First-principles data

When Sr₂As₂S₅ (Pca2₁) is calculated with DFT-r2SCAN, the electron DOS effective mass is 0.64 m_0, the effective density of states at the conduction band edge at 300 K is 1.3e+19 per cm³, the spacing of the two lowest CBs is 0.00 eV, the hole effective mass is 0.96 m_0, the m*_DOS,h is 1.4 m_0 and the N_V (300 K) is 4.3e+19 per cm³. We ran DFT-r2SCAN on ThCr2Si2-type Co₂RbSe₂ and found that its electron DOS effective mass is 8.2 m_0, its effective density of states at the conduction band edge at 300 K is 5.9e+20 per cm³, its ΔE to next CB (same spin) is 0.00 eV, its hole effective mass is 0.90 m_0, its m*_DOS,h is 1.3 m_0 and its N_V (300 K) is 3.7e+19 per cm³. We ran DFT-r2SCAN on HfIn₃F₉ (Cc) and found that its electron DOS effective mass is 4.9 m_0, its effective density of states at the conduction band edge at 300 K is 2.7e+20 per cm³, its spacing of the two lowest CBs is 0.16 eV, its hole effective mass is 2.5 m_0, its m*_DOS,h is 7.0 m_0 and its N_V (300 K) is 4.6e+20 per cm³. We ran r2SCAN+U+rVV10 on Fe₂Rb₃I₈ (P1) and found that its electron DOS effective mass is 5.0 m_0, its effective density of states at the conduction band edge at 300 K is 2.8e+20 per cm³, its ΔE to next CB (same spin) is 0.03 eV, its hole effective mass is 15 m_0, its m*_DOS,h is 8.3 m_0 and its N_V (300 K) is 6e+20 per cm³. We ran r2SCAN+U on CsFeS₂O₈ (P3̄m1) and found that its electron DOS effective mass is 7.9 m_0, its effective density of states at the conduction band edge at 300 K is 5.6e+20 per cm³, its ΔE to next CB (same spin) is 0.10 eV, its hole effective mass is 6.5 m_0, its m*_DOS,h is 12 m_0 and its N_V (300 K) is 1e+21 per cm³. We ran r2SCAN+rVV10 on cesium tellurite (P321) and found that its electron DOS effective mass is 2.6 m_0, its effective density of states at the conduction band edge at 300 K is 1.1e+20 per cm³, its spacing of the two lowest CBs is 0.64 eV, its hole effective mass is 3.8 m_0, its m*_DOS,h is 6.9 m_0 and its N_V (300 K) is 4.6e+20 per cm³. We ran r2SCAN+rVV10 on AlPbKCl₆ (P312) and found that its electron DOS effective mass is 1.5 m_0, its effective density of states at the conduction band edge at 300 K is 4.4e+19 per cm³, its spacing of the two lowest CBs is 1.08 eV, its hole effective mass is 7.4 m_0, its m*_DOS,h is 11 m_0 and its N_V (300 K) is 9.3e+20 per cm³. When Cu₂BaSi₂O₇ (Pnma) is calculated with DFT-r2SCAN, the electron DOS effective mass is 11 m_0, the effective density of states at the conduction band edge at 300 K is 9.4e+20 per cm³, the ΔE to next CB (same spin) is 0.00 eV, the hole effective mass is 12 m_0, the m*_DOS,h is 12 m_0 and the N_V (300 K) is 1.1e+21 per cm³. When CuFrCl₂ (Cmcm) is calculated with r2SCAN+rVV10, the electron DOS effective mass is 0.33 m_0, the effective density of states at the conduction band edge at 300 K is 4.7e+18 per cm³, the spacing of the two lowest CBs is 0.71 eV, the hole effective mass is 4.7 m_0, the m*_DOS,h is 7.8 m_0 and the N_V (300 K) is 5.5e+20 per cm³. When TaURbS₆ (P312) is calculated with r2SCAN+rVV10, the electron DOS effective mass is 24 m_0, the effective density of states at the conduction band edge at 300 K is 2.9e+21 per cm³, the spacing of the two lowest CBs is 0.00 eV, the hole effective mass is 1.4 m_0, the m*_DOS,h is 2.4 m_0 and the N_V (300 K) is 9.1e+19 per cm³. We ran r2SCAN+U on MoP₂O₇ (P2₁/c) and found that its electron DOS effective mass is 16 m_0, its effective density of states at the conduction band edge at 300 K is 1.5e+21 per cm³, its ΔE to next CB (same spin) is 0.00 eV, its m*_DOS,h is 16 m_0, its N_V (300 K) is 1.5e+21 per cm³ and its VB1–VB2 splitting in the spin channel of the VBM is 0.00 eV. When yttrium sulfate (C2/c) is calculated with DFT-r2SCAN, the electron DOS effective mass is 12 m_0, the effective density of states at the conduction band edge at 300 K is 1.1e+21 per cm³, the spacing of the two lowest CBs is 0.00 eV, the hole effective mass is 13 m_0, the m*_DOS,h is 12 m_0 and the N_V (300 K) is 1e+21 per cm³. We ran DFT-r2SCAN on Eu₃B₂O₆ (C2/c) and found that its electron DOS effective mass is 0.45 m_0, its effective density of states at the conduction band edge at 300 K is 7.5e+18 per cm³, its ΔE to next CB (same spin) is 0.54 eV, its ΔE from CBM to opposite-spin CBM is 0.15 eV, its m*_DOS,h is 21 m_0 and its N_V (300 K) is 2.4e+21 per cm³. When K₂NiN₄O₁₂ (Cc) is calculated with r2SCAN+U, the electron DOS effective mass is 8.2 m_0, the effective density of states at the conduction band edge at 300 K is 5.9e+20 per cm³, the ΔE to next CB (same spin) is 0.00 eV, the ΔE from CBM to opposite-spin CBM is 0.01 eV, the m*_DOS,h is 16 m_0 and the N_V (300 K) is 1.6e+21 per cm³. When C₁₀H₈Br₂Cl₂CuN₂ (P2₁/c) is calculated with r2SCAN+rVV10, the electron DOS effective mass is 3.6 m_0, the effective density of states at the conduction band edge at 300 K is 1.7e+20 per cm³, the ΔE to next CB (same spin) is 0.00 eV, the ΔE from CBM to opposite-spin CBM is 1.38 eV, the hole effective mass is 35 m_0 and the m*_DOS,h is 13 m_0. We ran r2SCAN+U on Al₂FeLi₃O₆ (C2/m) and found that its electron DOS effective mass is 11 m_0, its effective density of states at the conduction band edge at 300 K is 9.4e+20 per cm³, its ΔE to next CB (same spin) is 0.00 eV, its hole effective mass is 7.1 m_0, its m*_DOS,h is 17 m_0 and its N_V (300 K) is 1.7e+21 per cm³. When Pb₃Se₂Br₂ (C2/m) is calculated with r2SCAN+rVV10, the electron DOS effective mass is 0.47 m_0, the effective density of states at the conduction band edge at 300 K is 8.2e+18 per cm³, the spacing of the two lowest CBs is 0.71 eV, the hole effective mass is 0.51 m_0, the m*_DOS,h is 1.1 m_0 and the N_V (300 K) is 3e+19 per cm³. When LiCoC₂O₆ (R3̄) is calculated with r2SCAN+U, the electron DOS effective mass is 18 m_0, the effective density of states at the conduction band edge at 300 K is 1.9e+21 per cm³, the spacing of the two lowest CBs is 0.09 eV, the hole effective mass is 3.1 m_0, the m*_DOS,h is 13 m_0 and the N_V (300 K) is 1.2e+21 per cm³. We ran r2SCAN+rVV10 on Ba2MgSb2 (Ibam) and found that its electron DOS effective mass is 0.51 m_0, its effective density of states at the conduction band edge at 300 K is 9.1e+18 per cm³, its spacing of the two lowest CBs is 0.05 eV, its hole effective mass is 0.48 m_0, its m*_DOS,h is 0.56 m_0 and its N_V (300 K) is 1e+19 per cm³. We ran r2SCAN+U on K2MnF6 (Fm-3m) and found that its electron DOS effective mass is 5.6 m_0, its effective density of states at the conduction band edge at 300 K is 3.3e+20 per cm³, its ΔE to next CB (same spin) is 0.07 eV, its hole effective mass is 9.8 m_0, its m*_DOS,h is 9.9 m_0 and its N_V (300 K) is 7.8e+20 per cm³. When HoTaO4 (P2/c) is calculated with DFT-r2SCAN, the electron DOS effective mass is 3.1 m_0, the effective density of states at the conduction band edge at 300 K is 1.4e+20 per cm³, the spacing of the two lowest CBs is 0.12 eV, the hole effective mass is 2.3 m_0, the m*_DOS,h is 2.3 m_0 and the N_V (300 K) is 8.9e+19 per cm³. When cerium tantalate (I4₁/a) is calculated with r2SCAN+U, the electron DOS effective mass is 20 m_0, the effective density of states at the conduction band edge at 300 K is 2.3e+21 per cm³, the ΔE to next CB (same spin) is 0.00 eV, the ΔE from CBM to opposite-spin CBM is 0.37 eV, the hole effective mass is 23 m_0 and the m*_DOS,h is 9.2 m_0. We ran r2SCAN+rVV10 on Ge₂S₃ (Pnma) and found that its electron DOS effective mass is 2.2 m_0, its effective density of states at the conduction band edge at 300 K is 8.3e+19 per cm³, its spacing of the two lowest CBs is 0.00 eV, its hole effective mass is 0.70 m_0, its m*_DOS,h is 1.2 m_0 and its N_V (300 K) is 3.3e+19 per cm³. We ran r2SCAN+rVV10 on RbLiThSe3 (Cmcm) and found that its electron DOS effective mass is 0.98 m_0, its effective density of states at the conduction band edge at 300 K is 2.4e+19 per cm³, its spacing of the two lowest CBs is 0.14 eV, its hole effective mass is 2.0 m_0, its m*_DOS,h is 4.5 m_0 and its N_V (300 K) is 2.4e+20 per cm³.